RPBE predicts that HfZr (Cmmm, orthorhombic) (pressure: 4.5 GPa) has an electronic DOS in a window of about ±0.2 eV centered on the Fermi energy of 1.593 states/eV per atom and a mean Fermi speed of 3.617 10⁵ m/s.

LDA predicts that LiAuTaCl6 (R3, rhombohedral) (-2% axial strain in the [1-100] direction) (remark: doubtful: the average over energy may be far from the value at the Fermi level itself, and can even change the other way) has an electronic DOS in a window of about ±0.2 eV centered on the Fermi energy of 0.606 states/eV per atom.

GGA-PBE predicts that A-site-ordered perovskite BaLaCo2O6 (P4/mmm) (+4.5% shear strain between [001] and [110]) has an electronic DOS in a window of about ±0.2 eV centered on the Fermi energy of 0.823 states/eV per atom, a degree of spin polarisation around EF of -75.60 %, a maximum spin magnetic moment on a single atom of 1.711 Bohr magnetons, an energy difference ΔE with respect to the unstrained lattice of 7.318 meV/atom and a shear stress σs of 4.442 GPa.

r²SCAN gives CrMoN2 (P-3m1, trigonal) (remark: doubtful) an electronic DOS in a window of about ±0.2 eV centered on the Fermi energy of 0.653 states/eV per atom and a mean Fermi speed of 4.485 10⁵ m/s.

LDA gives a 2D form of TaSnS4 an electronic DOS in a window of about ±0.2 eV centered on the Fermi energy of 0.423 states/eV per atom.

GGA-PBEsol predicts that AuCu2 (I4/mmm) has an electronic DOS in a window of about ±0.2 eV centered on the Fermi energy of 0.292 states/eV per atom and a mean Fermi speed of 10.42 10⁵ m/s.

GGA-PBEsol predicts that Ba2BiTaO6 (P4/mmm, tetragonal) has an electronic DOS in a window of about ±0.2 eV centered on the Fermi energy of 0.095 states/eV per atom.

GGA-PBE gives RuNi (R-3m, rhombohedral) (ε_biax = +0.75% in the (0001) plane) an electronic DOS in a window of about ±0.2 eV centered on the Fermi energy of 1.401 states/eV per atom, a mean Fermi speed of 3.558 10⁵ m/s, an energy difference ΔE with respect to the unstrained lattice of 2.240 meV/atom and an average in-plane stress (tensile positive) of 3.990 GPa.